Computed values

clean Ni(111) surface, N atom (in C2H6N; bonded to 2 C, and to 2 Ni of the surface) of the adsorbed product of the step Ti(NMe2)4 → Ti(NMe2)3* + NMe2*, θ = 1.20 nm⁻²
functional: PBEsol ΔSCF on r2SCAN+rVV10 geometries
remark: not checked against measurements; the product may have lower forms
core-level N 1s binding-energy shift (relative to N bonded to 2 C and Ti in gaseous Ti(NMe2)4, after adding the adsorbate-free surface's work function): 0.66 eV

α-cristobalite SiO₂(101) slab bearing 4.9 single silanols (≡Si-OH) per square nanometer of surface, band of the torsion of OH bonded to Si (one mode per cell) at the reacting site before the step Hf-O-H* + TiCl4 → Hf-O-TiCl3* + HCl (earlier: HfCl4 binds at O-H and loses Cl as HCl, then H2O replaces the grafted group's Cl with OH, releasing HCl (three times)), lateral cell size 1.6 nm²
functional: GGA-PBEsol
remark: such values missed their lab check in r2SCAN+rVV10
harmonic wavenumber: 870 cm-1